Calculated properties

Compound; Case; Theory; Remark; Formation energy at the electrode's Fermi level (against double hcp La and Si) [eV]
La on Si's site in a stack of amorphous HfO2 and amorphous SiO2 between TiN(001) electrodes with 1.7 more O per nm²; 3.5 Å from the electrode's outer plane at interface 2 (with the amorphous SiO2), in the amorphous SiO2, at a site bonded to 4 O, 8.6×10¹³ per cm²; LAK; "one site in one model; the defect moves or rebonds away from this site; includes another atom's leaving its site; not checked against measurements"; -1.79